Relaxed structures from a DFT study of interstitial Ag at the perfect screw dislocation in ZnS (F-43m)

They can include metastable forms and reference structures, such as a clean host or a free molecule. Learned potentials proposed many of the starting structures, and made any amorphous part.

The defect in the dipole's cell (AgS288Zn288, charge -1), relaxed in r2SCAN:
577
Lattice="20.1315 -18.6379 1.9058 19.5898 18.6379 -1.9058 0 0 15.2456" pbc="T T T"
S 13.951 11.961 -0.766
Zn 13.947 9.643 -0.742
Zn 27.16 9.778 -0.693
S 18.36 8.893 -0.57
S 24.964 8.981 -0.562
S 22.763 5.842 -0.481
Zn 18.355 6.563 -0.516
Zn 24.955 6.647 -0.548
Zn 20.551 9.697 -0.513
Zn 16.136 12.758 -0.543
S 20.553 12.027 -0.448
Zn 22.74 12.834 -0.45
S 16.119 15.077 -0.373
Zn 22.771 3.51 -0.346
S 22.714 15.162 -0.256
Zn 18.292 15.888 -0.246
S 1.929 -0.387 0.1
Zn 37.33 0.351 0.082
Zn 4.094 0.432 0.178
Zn 25.154 -2.691 0.297
Zn 11.926 -2.748 0.398
S 8.488 -0.344 0.386
S 4.043 2.752 0.427
S 29.651 -3.462 0.509
Zn 6.228 3.538 0.606
Zn 29.652 -5.787 0.727
Zn 32.656 3.416 0.733
S 6.226 5.863 0.658
S 32.694 5.78 0.829
Zn 8.434 6.608 0.879
Zn 10.63 9.713 0.921
Zn 31.88 -2.738 1.012
Zn 9.791 -5.755 1.133
S 31.963 -0.462 1.077
S 10.661 2.675 1.063
S 12.851 5.771 1.113
Zn 10.649 0.35 1.156
S 30.435 2.811 1.163
Zn 28.254 6.677 1.163
S 15.059 8.863 1.177
S 28.265 9.008 1.19
S 7.581 -6.526 1.317
Zn 12.869 3.438 1.271
S 26.062 5.877 1.346
Zn 15.056 6.538 1.268
Zn 17.25 9.661 1.326
S 9.811 -3.422 1.353
S 19.467 5.8 1.399
Zn 21.659 6.604 1.422
S 21.663 8.937 1.389
Zn 23.856 9.741 1.353
S 17.253 11.987 1.365
S 23.86 12.074 1.438
S 17.284 2.665 1.46
Zn 19.474 3.469 1.536
Zn 26.07 3.542 1.483
Zn 19.439 12.79 1.463
Zn 5.302 -2.655 1.608
S 15.129 -0.471 1.575
S 23.876 2.74 1.566
S 19.418 15.116 1.641
S 28.132 -0.428 1.714
Zn 17.313 0.337 1.678
Zn 21.594 15.93 1.672
S 21.713 -0.401 1.795
Zn 23.894 0.41 1.811
Zn 34.008 0.309 1.886
S 38.377 -0.431 1.996
Zn 0.819 0.387 2.026
S 19.654 -3.529 2.068
Zn 15.258 -2.775 2.078
Zn 21.841 -2.722 2.097
S 5.196 -0.351 2.067
S 26.264 -3.489 2.242
Zn 30.127 0.678 2.223
Zn 19.756 -15.162 2.304
S 17.509 -6.653 2.348
Zn 19.699 -5.854 2.289
S 13.085 -3.563 2.31
Zn 28.468 -2.681 2.321
Zn 7.36 0.454 2.293
S 17.576 -15.968 2.356
S 19.744 -12.831 2.422
Zn 21.935 -12.037 2.432
S 21.932 -9.707 2.42
Zn 17.513 -8.984 2.447
S 24.114 -6.592 2.357
Zn 36.01 3.428 2.387
Zn 15.307 -12.104 2.542
Zn 24.13 -8.918 2.486
Zn 26.317 -5.81 2.463
S 7.343 2.769 2.523
S 15.317 -9.765 2.586
Zn 13.104 -5.878 2.556
S 33.826 2.624 2.554
S 28.557 -9.7 2.669
S 30.751 -6.597 2.684
S 9.542 5.809 2.815
Zn 31.587 6.594 2.765
Zn 10.893 -8.908 2.89
Zn 9.545 3.478 2.923
S 11.737 8.902 2.856
S 10.898 -6.571 2.993
Zn 32.963 -5.863 3.01
S 29.358 5.934 3.048
Zn 11.747 6.573 2.989
S 13.952 11.967 3.023
S 32.937 -3.546 3.065
Zn 29.383 3.594 3.125
Zn 13.947 9.647 3.058
Zn 27.162 9.78 3.116
Zn 6.465 -5.767 3.249
S 11.816 -0.525 3.212
S 13.972 2.641 3.21
S 16.164 5.761 3.191
S 18.362 8.893 3.237
S 24.967 8.981 3.247
Zn 16.169 3.431 3.341
S 22.767 5.843 3.329
Zn 18.357 6.563 3.292
Zn 24.96 6.646 3.255
Zn 20.553 9.697 3.295
Zn 16.137 12.766 3.262
Zn 35.114 -2.767 3.435
Zn 8.603 -2.615 3.404
Zn 13.99 0.301 3.431
S 27.18 2.766 3.374
S 20.556 12.026 3.36
Zn 22.744 12.832 3.359
S 16.126 15.087 3.422
S 6.432 -3.433 3.468
Ag 31.972 -0.561 3.521
S 20.583 2.704 3.457
Zn 22.773 3.51 3.459
S 18.431 -0.434 3.616
Zn 27.171 0.411 3.643
S 22.717 15.161 3.551
Zn 18.301 15.89 3.558
S 24.973 -0.375 3.74
Zn 20.613 0.376 3.676
S 35.063 -0.452 3.865
S 1.927 -0.389 3.909
Zn 37.238 0.344 3.918
S 16.367 -3.556 4.002
S 22.952 -3.495 4.031
Zn 18.548 -2.752 3.953
Zn 4.092 0.431 3.988
Zn 25.148 -2.687 4.105
S 20.877 -15.926 4.194
Zn 23.059 -15.122 4.243
S 20.809 -6.619 4.207
Zn 23.004 -5.82 4.243
Zn 11.928 -2.747 4.209
S 8.489 -0.345 4.195
S 4.04 2.751 4.239
S 23.05 -12.794 4.341
Zn 18.624 -12.079 4.336
S 18.627 -9.744 4.349
Zn 20.82 -8.948 4.32
Zn 16.405 -5.879 4.25
S 29.63 -3.441 4.33
S 16.431 -12.868 4.425
S 25.245 -9.679 4.408
S 27.438 -6.577 4.399
Zn 6.227 3.537 4.418
Zn 25.245 -12.008 4.456
Zn 14.213 -8.984 4.506
Zn 27.451 -8.907 4.549
S 14.214 -6.655 4.45
Zn 29.64 -5.771 4.544
Zn 32.715 3.469 4.538
S 6.224 5.862 4.47
S 32.717 5.82 4.636
Zn 30.11 0.746 4.659
Zn 8.433 6.604 4.691
Zn 10.628 9.704 4.731
S 12.002 -9.7 4.764
Zn 9.793 -5.754 4.944
S 10.661 2.675 4.874
S 12.851 5.77 4.922
Zn 31.839 -2.788 5.039
Zn 10.649 0.35 4.967
Zn 28.253 6.688 4.968
S 15.058 8.862 4.98
S 28.264 9.019 5.005
S 7.583 -6.524 5.128
S 30.477 3.012 5.08
Zn 12.869 3.437 5.082
Zn 15.056 6.537 5.074
Zn 17.25 9.661 5.132
S 9.812 -3.421 5.165
S 19.467 5.801 5.208
S 26.063 5.883 5.156
Zn 21.659 6.605 5.229
S 21.664 8.938 5.199
Zn 23.857 9.741 5.162
S 17.255 11.987 5.167
S 23.861 12.074 5.248
S 17.284 2.666 5.27
Zn 19.474 3.471 5.344
Zn 26.065 3.547 5.257
Zn 19.441 12.791 5.27
Zn 5.305 -2.657 5.415
S 15.13 -0.47 5.386
S 23.874 2.744 5.376
S 19.424 15.117 5.446
Zn 17.314 0.338 5.489
Zn 21.599 15.931 5.479
S 21.713 -0.399 5.609
S 28.227 -0.322 5.634
Zn 23.892 0.415 5.616
S 38.371 -0.429 5.79
Zn 0.815 0.389 5.829
S 19.656 -3.525 5.881
Zn 15.259 -2.774 5.889
Zn 21.843 -2.719 5.909
S 5.198 -0.353 5.875
Zn 33.896 0.274 5.895
S 26.277 -3.458 6.049
S 31.78 -0.6 5.963
Zn 19.75 -15.167 6.114
Zn 19.703 -5.85 6.101
S 13.086 -3.561 6.122
Zn 28.474 -2.61 6.136
Zn 7.361 0.453 6.103
S 17.566 -15.968 6.164
S 19.742 -12.834 6.234
Zn 21.934 -12.036 6.244
S 21.935 -9.705 6.232
S 17.513 -6.646 6.16
S 24.122 -6.581 6.169
Zn 17.523 -8.976 6.259
Zn 24.133 -8.91 6.297
Zn 26.324 -5.786 6.273
S 7.343 2.768 6.334
Zn 15.329 -12.083 6.351
S 15.327 -9.749 6.398
Zn 13.106 -5.876 6.368
S 33.839 2.622 6.364
S 28.555 -9.703 6.482
S 30.754 -6.607 6.492
S 9.541 5.806 6.626
Zn 31.591 6.598 6.574
Zn 10.894 -8.903 6.701
Zn 9.545 3.475 6.735
S 11.737 8.895 6.667
S 10.899 -6.566 6.807
Zn 32.984 -5.941 6.838
Zn 11.746 6.566 6.801
S 33.015 -3.642 6.901
Zn 29.3 3.673 6.944
S 29.345 5.984 6.887
Zn 13.954 9.618 6.877
Zn 27.16 9.785 6.931
S 13.969 11.93 6.851
S 11.815 -0.525 7.022
S 13.972 2.64 7.02
S 16.163 5.761 7
S 18.361 8.893 7.046
Zn 6.466 -5.766 7.06
S 22.764 5.847 7.141
Zn 18.356 6.564 7.1
Zn 24.957 6.651 7.063
S 24.965 8.985 7.06
Zn 20.552 9.698 7.104
Zn 16.148 12.748 7.076
Zn 8.605 -2.614 7.215
Zn 13.989 0.301 7.241
S 27.145 2.808 7.195
Zn 16.168 3.431 7.15
S 20.555 12.028 7.17
Zn 22.744 12.833 7.168
S 16.153 15.065 7.244
S 6.433 -3.432 7.279
Zn 35.161 -2.783 7.26
S 20.58 2.707 7.268
Zn 22.768 3.515 7.266
S 18.43 -0.432 7.428
S 22.719 15.162 7.36
Zn 18.318 15.886 7.372
Zn 20.612 0.379 7.488
Zn 27.121 0.48 7.462
S 24.97 -0.366 7.558
S 35.126 -0.482 7.7
S 1.931 -0.388 7.71
Zn 37.271 0.344 7.727
S 16.368 -3.555 7.815
S 22.959 -3.489 7.844
Zn 18.548 -2.75 7.765
Zn 4.096 0.432 7.794
Zn 25.154 -2.685 7.914
S 20.874 -15.926 8.005
S 20.813 -6.616 8.019
Zn 11.927 -2.746 8.021
S 8.49 -0.345 8.005
S 4.041 2.752 8.049
Zn 16.435 -15.216 8.106
Zn 23.057 -15.121 8.054
Zn 18.625 -12.08 8.149
Zn 20.823 -8.947 8.131
Zn 16.407 -5.878 8.062
Zn 23.007 -5.816 8.054
S 29.636 -3.446 8.117
S 16.432 -12.872 8.238
S 23.049 -12.793 8.152
S 18.629 -9.744 8.161
S 25.245 -9.676 8.219
S 27.442 -6.571 8.208
Zn 6.227 3.538 8.228
Zn 25.245 -12.005 8.267
Zn 14.215 -8.981 8.318
S 14.215 -6.653 8.263
Zn 32.73 3.438 8.319
S 6.225 5.863 8.281
Zn 27.451 -8.902 8.36
Zn 29.649 -5.776 8.352
S 32.697 5.786 8.444
Zn 8.433 6.606 8.501
Zn 10.631 9.704 8.541
S 12.003 -9.697 8.577
Zn 31.85 -2.758 8.693
S 10.661 2.674 8.686
S 12.852 5.766 8.735
Zn 9.792 -5.752 8.757
Zn 10.65 0.349 8.779
S 30.458 2.86 8.781
Zn 28.235 6.712 8.805
S 15.063 8.849 8.801
S 28.26 9.033 8.828
S 7.581 -6.52 8.942
Zn 12.87 3.434 8.894
Zn 15.058 6.527 8.89
Zn 17.253 9.653 8.947
S 9.811 -3.419 8.978
Zn 30.244 0.631 8.995
S 19.463 5.803 9.02
S 26.05 5.9 8.977
Zn 21.655 6.609 9.04
S 21.661 8.941 9.011
Zn 23.853 9.744 8.974
S 17.261 11.977 8.985
S 17.28 2.667 9.082
Zn 26.035 3.572 9.087
S 23.858 12.077 9.061
Zn 19.444 12.788 9.084
Zn 5.307 -2.656 9.226
S 15.126 -0.47 9.197
S 23.86 2.749 9.191
Zn 19.469 3.473 9.155
Zn 17.309 0.339 9.299
S 19.433 15.113 9.262
Zn 21.606 15.931 9.292
S 21.711 -0.398 9.422
S 28.23 -0.344 9.402
Zn 23.885 0.421 9.435
S 31.91 -0.654 9.527
S 38.401 -0.433 9.596
Zn 33.966 0.285 9.65
Zn 0.836 0.391 9.637
S 19.657 -3.526 9.693
Zn 15.257 -2.774 9.701
Zn 21.844 -2.72 9.722
S 5.201 -0.351 9.683
Zn 19.754 -15.165 9.929
Zn 19.702 -5.853 9.912
S 13.085 -3.562 9.934
S 26.289 -3.454 9.861
Zn 7.364 0.454 9.913
S 17.572 -15.97 9.982
S 19.743 -12.832 10.047
S 21.936 -9.703 10.044
S 17.512 -6.652 9.971
S 24.125 -6.578 9.98
Zn 28.504 -2.669 9.954
Zn 36.018 3.419 10.015
Zn 21.935 -12.034 10.056
Zn 17.517 -8.983 10.07
Zn 24.134 -8.909 10.109
Zn 26.329 -5.788 10.083
S 7.344 2.769 10.145
Zn 15.317 -12.101 10.162
S 15.32 -9.764 10.209
Zn 13.105 -5.876 10.18
S 33.827 2.618 10.172
S 28.556 -9.702 10.291
S 30.76 -6.608 10.3
S 9.542 5.807 10.436
Zn 31.595 6.585 10.388
Zn 10.894 -8.903 10.514
Zn 9.546 3.476 10.546
S 11.738 8.894 10.477
S 10.898 -6.566 10.619
Zn 32.99 -5.925 10.641
Zn 11.747 6.567 10.611
S 33.014 -3.634 10.654
Zn 29.314 3.599 10.719
S 29.359 5.915 10.671
Zn 13.953 9.622 10.688
S 13.967 11.934 10.658
S 11.814 -0.525 10.835
S 13.971 2.64 10.834
S 16.163 5.76 10.819
Zn 27.154 9.792 10.752
Zn 6.463 -5.763 10.873
Zn 18.356 6.563 10.917
Zn 24.944 6.659 10.886
S 18.36 8.892 10.864
S 24.959 8.991 10.875
Zn 20.551 9.697 10.92
Zn 16.147 12.747 10.885
Zn 8.602 -2.613 11.028
S 27.144 2.79 10.993
Zn 16.168 3.43 10.966
S 22.756 5.85 10.954
S 20.553 12.027 10.987
Zn 22.741 12.834 10.984
S 16.155 15.064 11.044
S 6.429 -3.429 11.093
Zn 35.151 -2.787 11.058
Zn 13.988 0.301 11.055
S 20.572 2.706 11.079
Zn 22.757 3.52 11.083
S 18.422 -0.435 11.237
S 22.715 15.163 11.18
Zn 18.319 15.886 11.181
Zn 20.6 0.378 11.296
Zn 27.14 0.472 11.278
S 24.988 -0.37 11.359
S 35.157 -0.482 11.48
S 1.945 -0.388 11.521
Zn 37.294 0.341 11.524
S 16.365 -3.559 11.625
Zn 18.545 -2.753 11.576
Zn 4.106 0.434 11.605
S 22.964 -3.489 11.655
Zn 25.161 -2.692 11.731
S 20.879 -15.925 11.818
S 20.813 -6.617 11.83
Zn 11.926 -2.747 11.833
S 8.488 -0.343 11.819
Zn 23.061 -15.119 11.866
Zn 20.821 -8.948 11.943
Zn 16.403 -5.883 11.873
Zn 23.008 -5.817 11.866
S 29.639 -3.455 11.937
S 4.045 2.753 11.86
S 16.426 -12.875 12.05
S 23.05 -12.791 11.964
Zn 18.621 -12.081 11.96
S 18.626 -9.746 11.973
S 25.245 -9.676 12.03
S 27.441 -6.573 12.019
Zn 6.23 3.539 12.04
Zn 25.246 -12.005 12.079
Zn 14.211 -8.99 12.129
S 14.212 -6.661 12.073
Zn 32.727 3.424 12.149
S 6.226 5.863 12.092
Zn 27.452 -8.905 12.17
Zn 29.651 -5.787 12.161
S 32.695 5.777 12.26
Zn 8.434 6.605 12.312
S 11.999 -9.713 12.386
Zn 10.63 9.702 12.351
Zn 31.872 -2.797 12.469
S 10.661 2.675 12.498
S 12.851 5.77 12.548
Zn 9.791 -5.752 12.569
Zn 10.648 0.35 12.591
S 30.453 2.852 12.594
Zn 28.248 6.675 12.599
S 15.058 8.86 12.618
S 28.263 9.004 12.627
Zn 12.869 3.437 12.706
Zn 15.056 6.536 12.705
S 7.579 -6.516 12.757
S 9.81 -3.419 12.79
S 19.464 5.8 12.835
S 26.053 5.887 12.78
S 21.66 8.939 12.825
Zn 17.25 9.658 12.762
Zn 23.851 9.744 12.792
S 17.253 11.984 12.803
Zn 30.236 0.632 12.941
S 17.281 2.665 12.896
Zn 26.041 3.559 12.905
Zn 21.654 6.607 12.859
S 23.857 12.077 12.875
Zn 19.437 12.79 12.899
Zn 5.303 -2.655 13.042
S 31.988 -0.623 13.049
S 15.127 -0.472 13.01
S 23.859 2.745 12.994
Zn 19.471 3.47 12.972
Zn 17.31 0.336 13.114
S 19.418 15.116 13.083
Zn 21.593 15.931 13.109
S 21.703 -0.402 13.222
S 28.228 -0.359 13.21
Zn 23.874 0.417 13.232
S 38.419 -0.432 13.399
Zn 34.002 0.31 13.433
Zn 0.851 0.393 13.446
S 19.654 -3.529 13.502
Zn 15.256 -2.777 13.512
Zn 21.841 -2.723 13.532
S 5.197 -0.35 13.501
Zn 19.753 -15.165 13.74
Zn 19.699 -5.855 13.723
S 13.084 -3.566 13.745
S 26.292 -3.458 13.676
Zn 7.361 0.454 13.728
S 17.572 -15.972 13.792
S 17.509 -6.654 13.782
S 24.124 -6.581 13.792
Zn 28.511 -2.681 13.784
Zn 36.014 3.42 13.827
S 19.742 -12.832 13.857
Zn 21.934 -12.035 13.867
S 21.935 -9.704 13.855
Zn 17.514 -8.985 13.881
Zn 24.133 -8.91 13.92
Zn 26.328 -5.791 13.897
Zn 15.313 -12.104 13.976
S 15.317 -9.767 14.02
Zn 13.103 -5.881 13.99
S 33.827 2.621 13.999
S 7.344 2.769 13.957
S 28.556 -9.704 14.102
S 30.758 -6.611 14.11
S 9.542 5.809 14.249
Zn 31.59 6.581 14.206
Zn 10.892 -8.912 14.325
S 11.736 8.902 14.292
S 10.897 -6.574 14.428
Zn 32.985 -5.921 14.445
Zn 9.546 3.478 14.358
Zn 11.747 6.573 14.424
S 33.01 -3.631 14.45
S 29.356 5.913 14.479
S 11.814 -0.526 14.646
S 13.971 2.64 14.645
Zn 29.323 3.592 14.569
S 16.163 5.761 14.629
Zn 6.461 -5.762 14.688
Zn 8.602 -2.613 14.84
S 27.142 2.776 14.798
Zn 16.168 3.431 14.778
S 6.429 -3.429 14.906
Zn 35.151 -2.799 14.851
Zn 13.988 0.301 14.866
S 20.582 2.703 14.893
S 18.429 -0.436 15.05
Zn 20.611 0.375 15.111
Zn 27.113 0.452 15.077
S 35.202 -0.487 15.249
S 24.95 -0.377 15.153
S 16.365 -3.559 15.436
Zn 18.546 -2.754 15.387
S 22.956 -3.495 15.464
S 20.882 -15.923 15.627
S 20.809 -6.62 15.641
Zn 23.063 -15.119 15.676
Zn 16.403 -5.883 15.684
Zn 23.003 -5.821 15.677
S 23.051 -12.791 15.774
Zn 18.619 -12.082 15.771
S 18.624 -9.746 15.784
S 25.246 -9.679 15.841
Zn 20.818 -8.95 15.754
S 27.442 -6.578 15.831
S 16.426 -12.874 15.862
Zn 25.247 -12.007 15.889
Zn 14.209 -8.99 15.941
S 14.212 -6.661 15.884
Zn 27.452 -8.907 15.981
S 11.998 -9.714 16.198
